MFM capacitor at V = 0 (film: Pca21 Hf0.5Zr0.5O2 (001), both electrodes: TiN (111) with Ti termination), 8 cation planes thick, ordered alloy, rock-salt TiN strained to fit the film, abrupt single-domain model, polarization counted from cubic fluorite, polarized from bottom to top, with one O vacancy between cation planes 5 and 6 from the bottom, on a site that is fourfold in the bulk, one per 79 Å², neutral cell, planes counted from the interface that the polarization points away from by r2SCAN+rVV10 (remark: not checked against measurements; the film became distorted at an interface) -> average Bader charge of the cations in cation plane 1 2.19 e, average Bader charge of the cations in cation plane 2 2.67 e, average Bader charge of the cations in cation plane 3 2.67 e, average Bader charge of the cations in cation plane 4 2.67 e, average Bader charge of the cations in cation plane 5 2.54 e, average Bader charge of the cations in cation plane 6 2.55 e
dissociation step *CHC(C)O → *CCO + *CH on the (111) facet of Cu by harmonic transition-state theory on rev-vdW-DF2 (remark: this method missed its lab check on barriers; a lower path, on which other bonds change too, may exist) -> log10(k1/s⁻¹), forward step, T = 200 °C 7.2, log10(k1/s⁻¹), forward step, T = 300 °C 8.3, log10(k1/s⁻¹), forward step, T = 400 °C 9.1, log10 of the reverse rate coefficient in s⁻¹ per surface site at 300 °C, for unit coverages of the reacting species 0.8
S substituting for Si at the coincidence interface of C54 TiSi2(001) with Ru(0001), one solute atom per 0.79 nm², matched at 1:3 surface cells, rotated by 29.9°, Ru strained by 2% and 1.4%, with a the shortest axis and c the longest by PBEsol (remark: not checked against measurements; an idealized interface, with no sites tried inside the Ru) -> ΔE_seg for the lowest-energy segregation site, bulk TiSi2 substitutional reference (negative = attractive) -0.15 eV
gas-phase dissociative electron attachment e⁻ + TiCl3(OtBu) → TiCl3⁻ + OtBu by B2GP-PLYP-D3(BJ)//ωB97X-D3(BJ) (remark: not checked against measurements) -> thermochemical threshold Eth(0 K) 2.54 eV
3C-SiC (F-43m) at a substitutional Ge doping level of 4.5×10²⁰/cm³ (0.926% of Si sites), periodic dopants in charge state q = 0, undoped lattice parameters from r2SCAN, w/o SOC by r²SCAN (remark: not checked against measurements) -> conduction electron group velocity as a fraction of the undoped band's at the filling level for one electron per dopant atom, corrected for folding by the dopant superlattice 1, spectral weight of the unfolded conduction band at the level corresponding to one electron per dopant 100 %, projection of the conduction band onto Ge atoms at the Fermi energy for one electron per dopant atom 0.7 %, conduction-band character from the original atom on the dopant site before substitution, at the one-electron-per-dopant Fermi level 0.6 %
an intermediate of the gas-phase abstraction NiCl2 + SiH3 → NiCl + SiH3Cl, doublet, with both the old and the new bonds by ωB97X-D3(BJ) -> distance between the Ni and Cl atoms whose bond is broken in the reaction 2.22 Å, MBO of the Ni–Cl bond that breaks in the reaction 0.49, Si–Cl distance (bond formed in the reaction) 2.14 Å, Mayer bond index of the Si-Cl bond that the reaction creates 0.87
elemental silicon, substitutional nitrogen (NSi), net magnetization 1 μB (q = 0), 0 μB (q = -1) by r²SCAN (remark: such values missed their lab check) -> PL FWHM (0 K, hole capture, initial charge -1) 0.18 eV
regular Al-Sn bond near the interface of amorphous Al2O3 on SnO(001), 0.7 Å into the SnO from interface 1, total charge 0, reaction: Al-Sn + H2 → Al-H + H-Sn by HISS (remark: one path at one site in one model; the reactants have a lower arrangement; not checked against measurements) -> ΔEIS vs. neutral site + H2(g) 0.08 eV
Sn substituting for In, with H added, near the a-HfO2/a-In3GaZn2O8 interface, 6.6 Å into the a-In3GaZn2O8 from interface 1 by HISS (remark: one site in one model; not checked against measurements) -> binding energy with respect to atomic H (positive = exothermic binding) at EF = EV of amorphous In3GaZn2O8 5.62 eV, energy gain on capture of a free H atom (positive if bound), Fermi level at the centre of the a-In3GaZn2O8 gap 4.02 eV, E_bind of H (isolated-atom reference, positive = stable against loss of the atom), EF at the amorphous In3GaZn2O8 CBM 2.43 eV
Ni5Al3 (Cmmm) by RPBE//rev-vdW-DF2 (remark: not checked against measurements) -> harmonic-level free energy change on formation from the elements at 200 °C -0.535 eV atom⁻¹, harmonic-level free energy change on formation from the elements at 300 °C -0.533 eV atom⁻¹, harmonic-level free energy change on formation from the elements at 400 °C -0.531 eV atom⁻¹
gaseous CrO2F2, name: difluorodioxochromium by ωB97M-V//ωB97X-D3(BJ) (remark: spin-contaminated) -> E(cation, optimized) − E(cation, neutral geometry) -0.37 eV
lanthanum-doped tetragonal Hf0.75Zr0.25O2 (space group P42/nmc) with La on 12.5% of its cation sites and compensating vacancies on 3.12% of its O sites, σ = 0, single SQS configuration, Hf21Zr7La4O62 by LDA (remark: the same calculation in r2SCAN+rVV10 missed its lab check; the tetragonal cell is distorted, and is tetragonal only on average; nearer to cubic than to tetragonal) -> direction-averaged clamped-strain static permittivity 30.5, smallest eigenvalue of the static εr tensor at zero strain change 27.1, intermediate principal low-frequency dielectric constant at constant strain, ionic plus electronic 29.0, largest eigenvalue of the static dielectric tensor at fixed strain 35.6